Computed values

[r²SCAN+rVV10] SiH2Cl2 adsorption complex on an isolated two-dimensional WSe2 single layer, 0.66 intact molecules per nm² (remark: not checked against measurements): adsorption energy (negative if bound) = -0.32 eV
[ωB97M-V//r²SCAN+rVV10] atomic N adsorbed on amorphous SiO2 with 4.1 F per nm², θ = 0.69 nm⁻² (remark: not checked against measurements; distant slab atoms move, so it may depend on the cell's size; one small patch, and a learned potential made the glass; the surface is metastable, as it has a lower form; a bond of the surface opens): adsorption energy (negative if bound) = -0.68 eV, adsorption energy with respect to 1/2 N2(g) = 4.33 eV
[ωB97M-V//r²SCAN+rVV10] atomic O adsorbed on hydroxylated bixbyite Y2O3(111), with 3.1 bridging OH per nm², coverage 0.52 per nm² (remark: not checked against measurements; a bond of the surface opens): adsorption energy (negative if bound) = -2.89 eV, adsorption energy with respect to 1/2 O2(g) = -0.22 eV
[HSE06-D3//r²SCAN+rVV10] H2O adsorbed on bare Si(100), with buckled dimers (p(2×2)), coverage 0.85 per nm², intact (remark: the same calculation in r2SCAN+rVV10 missed its lab check): adsorption energy (negative if bound) = -0.89 eV
[HSE06-D3//r²SCAN+rVV10] Si0.5Ge0.5(100)-(2×1) with H-capped dimers (one H per dimer atom) and adsorbed HCHO, 0.82 intact molecules per nm² (remark: not checked against measurements; one random arrangement of the alloy; at best metastable, as a reacted form is lower in r2SCAN+rVV10): adsorption energy (negative if bound) = -0.26 eV
[rev-vdW-DF2] AlH3(N(CH3)3) on the Al/Sc-terminated Al3Sc(111) surface (remark: this method missed its lab check; some starts fell apart, so it may be short-lived): adsorption energy E_ads (negative = bound) = -1.50 eV, ΔEf [Al(s), CH4(g), NH3(g), H2(g) reference] = 1.10 eV
[vdW-DF2] HfCp2Me2 adsorbed on bare Ru(0001), 0.99 intact molecules per nm² (remark: the same calculation in r2SCAN+rVV10 missed its lab check; at best metastable, as a reacted form is lower in r2SCAN+rVV10): adsorption energy (negative if bound) = -0.61 eV
[RPBE//rev-vdW-DF2] HN(CH3)2 adspecies on the Si-terminated (011) surface of PtSi (cell axes b < a < c) (remark: the same calculation in rev-vdW-DF2 missed its lab check): adsorption energy E_ads (negative = bound) = -0.89 eV, ΔE_form with CH4, NH3 and H2 gases as the energy reference = 1.31 eV
[ωB97M-V//r²SCAN+rVV10] AlMe2(OiPr) adsorbed on bare Ge(100), with buckled dimers (p(2×2)), coverage 0.78 per nm², intact (remark: the same calculation in r2SCAN+rVV10 missed its lab check; counts from the monomer, though the vapour can be largely dimers): adsorption energy (negative if bound) = -2.17 eV
[rev-vdW-DF2//r²SCAN+rVV10] O3 adsorbed on amorphous Si3N4 (NH2: 4.3 nm⁻², NH: 4.3 nm⁻²), 0.86 intact molecules per nm² (remark: not checked against measurements; one small patch, and a learned potential made the glass; the surface is metastable, as it has a lower form; at best metastable, as a reacted form is lower in r2SCAN+rVV10): adsorption energy (negative if bound) = -1.25 eV
[optB88-vdW//rev-vdW-DF2] CH3CCH adsorbed on Ir(111) (remark: the same calculation in rev-vdW-DF2 missed its lab check): adsorption energy E_ads (negative = bound) = -2.91 eV, formation energy relative to CH4(g) and H2(g) = 1.86 eV
[r²SCAN+rVV10] SiH2Cl2 on 4H-SiC(0001) terminated by one OH group per surface Si atom, 1.02 intact molecules per nm² (remark: not checked against measurements; an idealized termination): adsorption energy (negative if bound) = -0.33 eV
[r²SCAN+rVV10//rev-vdW-DF2] HF adsorbed on Mo(321) with an F precoverage of 7.2 nm⁻², surface cell area 1.11 nm² (remark: the same calculation in rev-vdW-DF2 missed its lab check on clean surfaces; an adsorbed state may be short-lived): adsorption energy E_ads (negative = bound) = -0.51 eV, E_ads − E_ads(clean surface), positive if weaker = 0.15 eV
[r²SCAN+rVV10] NH2 adsorbed on amorphous Si2N2O with 1.7 NH2, 3.4 OH and 3.4 NH per nm², 0.85 intact molecules per nm² (remark: not checked against measurements; one small patch, and a learned potential made the glass; the surface is metastable, as it has a lower form; a bond of the surface opens): adsorption energy (negative if bound) = -1.48 eV
[r²SCAN+rVV10] NH3 on pristine freestanding graphene, 0.77 intact molecules per nm²: adsorption energy (negative if bound) = -0.14 eV
[rev-vdW-DF2//r²SCAN+rVV10] C2H6 on the bare MgO(100) surface, 0.71 intact molecules per nm²: adsorption energy (negative if bound) = -0.19 eV
[RPA+rSE@PBEsol//r²SCAN+rVV10] H2S adsorption complex on an isolated two-dimensional WS2 single layer, 0.72 intact molecules per nm² (remark: not checked against measurements): adsorption energy (negative if bound) = -0.16 eV
[RPBE//rev-vdW-DF2] atomic Cl adsorbed on Si-terminated tetragonal MoSi2(112) precovered with 3.2 CH per nm², surface cell area 1.24 nm² (remark: the same calculation in rev-vdW-DF2 missed its lab check on clean surfaces): adsorption energy E_ads (negative = bound) = -3.63 eV, E_ads − E_ads(clean surface), positive if weaker = -0.18 eV
[rev-vdW-DF2] O2 adsorbate on a Sc/Si-terminated ScSi(010) slab (bulk axes c < a < b) (remark: this method missed its lab check; the program warned about an electronic state): adsorption energy E_ads (negative = bound) = -4.02 eV, formation energy relative to H2O(g) and H2(g) = 0.83 eV
[vdW-DF2] pyridine adsorbed on bare RuAl(110), 1.00 intact molecules per nm² (remark: the same calculation in r2SCAN+rVV10 missed its lab check): adsorption energy (negative if bound) = -0.46 eV
[r²SCAN+rVV10] ZrF4 adsorbed on bare Cu(111), coverage 1.14 per nm², intact (remark: this method missed its lab check): adsorption energy (negative if bound) = -0.61 eV
[r²SCAN+rVV10] HexSH adsorbed on amorphous HfO2 with 6.7 OH per nm², coverage 0.84 per nm², intact (remark: not checked against measurements; one small patch, and a learned potential made the glass): adsorption energy (negative if bound) = -1.24 eV
[rev-vdW-DF2] HfCl4 adsorbed on bare Al(111), coverage 0.91 per nm², intact (remark: the same calculation in r2SCAN+rVV10 missed its lab check): adsorption energy (negative if bound) = -0.93 eV
[rev-vdW-DF2//r²SCAN+rVV10] imidazole adsorbed on hydroxylated α-Al2O3(0001), with 15.3 bridging OH per nm², coverage 0.73 per nm², intact (remark: not checked against measurements): adsorption energy (negative if bound) = -0.60 eV
[ωB97M-V//r²SCAN+rVV10] Zr(NMe2)4 adsorbed on bare InP(110), 0.68 intact molecules per nm² (remark: the same calculation in r2SCAN+rVV10 missed its lab check): adsorption energy (negative if bound) = -2.39 eV
[r²SCAN+rVV10] H2O adsorbed on bare Re(0001), coverage 0.95 per nm², intact (remark: this method missed its lab check): adsorption energy (negative if bound) = -0.71 eV
[r²SCAN+rVV10] PH3 adsorbed on bare GaAs(110), coverage 0.74 per nm², intact (remark: this method missed its lab check): adsorption energy (negative if bound) = -0.82 eV
[ωB97M-V//r²SCAN+rVV10] GeH4 on bare beta-Ga2O3(010), 0.73 intact molecules per nm² (remark: not checked against measurements; the surface is metastable, as it has a lower form; at best metastable, as a reacted form is lower in r2SCAN+rVV10): adsorption energy (negative if bound) = -0.65 eV
[rev-vdW-DF2//r²SCAN+rVV10] AlMe3 adsorbed on chlorinated rutile TiO2(110), with 2.6 terminal Cl and 2.6 bridging Cl per nm², coverage 0.87 per nm², intact (remark: not checked against measurements; depends on the slab's thickness; counts from the monomer, though the vapour can be largely dimers; at best metastable, as a reacted form is lower in r2SCAN+rVV10): adsorption energy (negative if bound) = -0.93 eV
[rev-vdW-DF2] trimethyl(pyrrolidino)silane adsorbed on TiN(111), with a full layer of NH in the places of the next N, 1.08 intact molecules per nm² (remark: not checked against measurements; an idealized termination): adsorption energy (negative if bound) = -0.68 eV
[vdW-DF2] TDMAHf on a bare titanium (0001) surface, 0.84 intact molecules per nm² (remark: the same calculation in r2SCAN+rVV10 missed its lab check; may include a change of the slab's magnetic state; at best metastable, as a reacted form is lower in r2SCAN+rVV10): adsorption energy (negative if bound) = -2.29 eV
[optB88-vdW] Ti(NEt2)4 adsorbed on bare C54-TiSi2(001), coverage 0.64 per nm², intact (remark: not checked against measurements; the thin slab distorts; the surface is metastable, as it has a lower form): adsorption energy (negative if bound) = -2.03 eV